Calculated properties

Calculations on the tungsten iron silicide WFe₃Si₂ (No. 123) (at 3 GPa) with r²SCAN yield a density of states within about 0.2 eV of the Fermi energy of 0.396 states/eV per atom.
With PBEsol, we obtain for PtCuGaAl intermetallic (No. 216) a density of states within about 0.2 eV of the Fermi energy of 0.241 states/eV per atom, a mean Fermi speed of 10.71 10⁵ m/s, an elastic stiffness coefficient c11 of 155.3 GPa, an elastic stiffness coefficient c12 of 166.8 GPa and an elastic stiffness coefficient c44 of 64.42 GPa.
Calculations on the niobium cobalt nickel silicide Nb₃CoNi₂Si₃ (No. 156) (on the lattice of Hf3CoNi2Si3) with PBEsol (remark: doubtful: the average over energy may be far from the value at the Fermi level itself, and can even change the other way) yield a density of states within about 0.2 eV of the Fermi energy of 0.585 states/eV per atom.
Calculations on the tin lead silicide Sn₅Pb₃Si₂ (No. 44) (-1.5% biaxial strain in the (010) plane) with r²SCAN yield a density of states within about 0.2 eV of the Fermi energy of 0.119 states/eV per atom, an energy relative to the unstrained structure of 3.731 meV atom⁻¹ and a mean in-plane stress σ∥ (positive = tensile) of -1.177 GPa.
Calculations on LuRu₂BP (No. 63) with LDA yield a density of states within about 0.2 eV of the Fermi energy of 0.441 states/eV per atom.
Calculations on Ni5GaP (P4/mmm) (-1.6% biaxial strain in the (100) plane) with HSE06 yield a density of states within about 0.2 eV of the Fermi energy of 0.098 states/eV per atom, an energy relative to the unstrained structure of 5.851 meV atom⁻¹ and a mean in-plane stress σ∥ (positive = tensile) of -5.272 GPa.
With HSE03, we obtain for Ca6In2O (Fm-3m) (+1% biaxial strain in the (110) plane) a density of states within about 0.2 eV of the Fermi energy of 0.928 states/eV per atom, an energy relative to the unstrained structure of 1.312 meV atom⁻¹ and a mean in-plane stress σ∥ (positive = tensile) of 0.745 GPa.
With r²SCAN, we obtain for the nickel oxide Ni₃O (No. 182) a density of states within about 0.2 eV of the Fermi energy of 0.859 states/eV per atom, a DOS spin polarization near EF of -85.15 % and a maximum spin magnetic moment on a single atom of 0.968 μB.
Calculations on the indium silver cobalt antimonide In₃Ag₂Co₂Sb₃ (No. 156) with r2SCAN+SOC yield a density of states within about 0.2 eV of the Fermi energy of 0.503 states/eV per atom.
Calculations on Cd₅Sn₃ intermetallic (No. 123) with r²SCAN yield a density of states within about 0.2 eV of the Fermi energy of 0.378 states/eV per atom.
With r²SCAN, we obtain for Ir2AgZn5 (I4/mmm) (-0.5% uniaxial strain along [100]) a density of states within about 0.2 eV of the Fermi energy of 0.362 states/eV per atom, an energy relative to the unstrained structure of 0.193 meV atom⁻¹ and a uniaxial stress σ (positive in tension) of -0.987 GPa.
With LDA (VWN), we obtain for PtNi₅ intermetallic (No. 189) a density of states within about 0.2 eV of the Fermi energy of 1.854 states/eV per atom, a DOS spin polarization near EF of -78.31 % and a maximum spin magnetic moment on a single atom of 0.688 μB.
With r2SCAN-L, we obtain for AlB2-type hafnium diboride (No. 191) (+3% uniaxial strain along [1-100]) a density of states within about 0.2 eV of the Fermi energy of 0.109 states/eV per atom, an energy relative to the unstrained structure of 14.47 meV atom⁻¹ and a uniaxial stress σ (positive in tension) of 15.45 GPa.
With r²SCAN, we obtain for AuIn4P2 (C2/m) (on the lattice of AuSn4P2) a density of states within about 0.2 eV of the Fermi energy of 0.359 states/eV per atom.
With MGGAC, we obtain for ZrSeTe (P3m1) (-2.4% biaxial strain in the (0001) plane) a density of states within about 0.2 eV of the Fermi energy of 0.192 states/eV per atom.
Calculations on Au2CdGeTe4 (I-42m) with GAM yield a density of states within about 0.2 eV of the Fermi energy of 0.113 states/eV per atom.